Simulation summary

At the DFT (r2SCAN) level, the platinum cadmium germanide Pt2CdGe (Pmmn, No. 59) shows a states at Fermi level with spin-orbit coupling of 0.29 per eV per atom.

At the r²SCAN+rVV10 level, Bi2GeLa4 (I-42d, No. 122) shows a states at Fermi level with spin-orbit coupling of 0.64 per eV per atom.

According to DFT (r2SCAN), HfMnB4 (Pbam) has a states at Fermi level with spin-orbit coupling of 0.23 per eV per atom and a cohesive energy with spin-orbit coupling of 6.34 eV/atom.

At the DFT (r2SCAN) level, Sc4Co2PtZn (R-3m) shows a states at Fermi level with spin-orbit coupling of 0.48 per eV per atom and a cohesive energy with spin-orbit coupling of 4.58 eV/atom.